First-principles data

Within HSE06, rhombohedral Be2CsF8V [R-3, #148] is found to have a calculated energy band gap of 3.80 eV. Within HSE06, BiCrO4Cl [C2/m] is found to have a calculated energy band gap of 3.17 eV. Within r2SCAN+rVV10, C5H7N3OS [P-1] is found to have a calculated energy band gap of 4.11 eV. monoclinic C12H16N2O6S2 [P2_1/c, #14] was studied in HSE06, where its calculated energy band gap equals 3.80 eV. Within r2SCAN+rVV10, tetragonal Ac2Se4Sr [I-42d, #122] is found to have a calculated energy band gap of 2.54 eV. trigonal Cl6IrRbTl [P312, #149] was studied in r2SCAN+rVV10, where its calculated energy band gap equals 0.28 eV. Within HSE06, wurtzite MgTe is found to have a calculated energy band gap of 3.38 eV. Experiment gives MgTe (P63mc) a band gap of 3.49 eV (β, wurtzite, direct). Within HSE06, NaGaTeO5 [C2/c] is found to have a calculated energy band gap of 3.70 eV. Within HSE06, monoclinic C6H22Cl7N4Rh [C2/c, #15] is found to have a calculated energy band gap of 3.61 eV. Within r2SCAN, cubic Rh4Sc11 [Fm-3m, #225] is found to have a calculated energy band gap of 0.00 eV. hexagonal ordered BaTe0.5S0.5 [P6_3/mmc, #194] was studied in HSE06, where its calculated energy band gap equals 2.31 eV. orthorhombic I2O7Ti [Cmc2_1, #36] was studied in HSE06, where its calculated energy band gap equals 3.85 eV. monoclinic Co5Pt [Cm, #8] was studied in r2SCAN, where its calculated energy band gap equals 0.00 eV. Within r2SCAN, YScCu2 [P4/mmm] is found to have a calculated energy band gap of 0.00 eV. orthorhombic IrRu2W [Amm2, #38] was studied in r2SCAN, where its calculated energy band gap equals 0.00 eV. orthorhombic In6LaMg6 [Immm, #71] was studied in r2SCAN, where its calculated energy band gap equals 0.00 eV. Within HSE06, orthorhombic GeIn2SiSr3 [Imm2, #44] is found to have a calculated energy band gap of 0.00 eV. Within r2SCAN+U, triclinic Co2CrMn3O24P6 [P1, #1] is found to have a calculated energy band gap of 0.74 eV. Within r2SCAN, orthorhombic Si2Zr [Cmmm, #65] is found to have a calculated energy band gap of 0.00 eV. In the lab, Si2Zr (phase not stated) shows a band gap of 0 eV (metallic, no gap). monoclinic C14H26N2O8 [C2, #5] was studied in r2SCAN+rVV10, where its calculated energy band gap equals 3.31 eV. monoclinic Bi2MnSe4 [C2/m, #12] was studied in r2SCAN+rVV10, where its calculated energy band gap equals 1.00 eV. Within HSE06, orthorhombic CCo2PY [Cmcm, #63] is found to have a calculated energy band gap of 0.00 eV. monoclinic AgCd3PS6 [Cc, #9] was studied in HSE06, where its calculated energy band gap equals 2.59 eV. Within HSE06, monoclinic DyNa2S4Tm [P2/m, #10] (remark: 4f levels left out) is found to have a calculated energy band gap of 3.22 eV.